Calculated properties

formula  case  method  remark  result
diffusion of the interstitial H along the coincidence interface of RuAl(110) with Ti-terminated TiN(111)  lattices matched 13:21 by surface cells, in-plane rotation 11.3°, TiN lattice strained to fit by 1.7% and -1.2%  GGA-PBEsol  the same calculation in r2SCAN missed its lab check; an idealized interface  E$_{seg}$ relative to the same defect in bulk RuAl (negative = bound) -0.65 eV
individual Ti atom on the (0001) surface of Zr  -  RPBE  the same calculation in r2SCAN+rVV10 missed its lab check on barriers; the slab's magnetism may be an artefact  E$_{d}$ (hopping, easiest direction) 0.003 eV